Calculations on Bi14WO24 (P1) with r2SCAN meta-GGA yield an E_form of -1.4 eV per atom.